## O vacancy with 2 added F atoms near the amorphous Al2O3/amorphous InGaZnO4 interface, in the amorphous Al2O3, 2.0 Å away from interface 2
HSE results
remark: one site in one model; a lower structure may be missing; not checked against measurements
binding energy (positive if bound) relative to 2 separate atoms of interstitial F 4.2 Å into the amorphous Al2O3 (Fermi level at the VBM of amorphous InGaZnO4): 1.58 eV
binding energy (positive if bound) relative to 2 separate atoms of interstitial F 4.2 Å into the amorphous Al2O3 (Fermi level at mid-gap of amorphous InGaZnO4): 1.58 eV
binding energy (positive if bound) relative to 2 separate atoms of interstitial F 4.2 Å into the amorphous Al2O3 (Fermi level at the CBM of amorphous InGaZnO4): 1.58 eV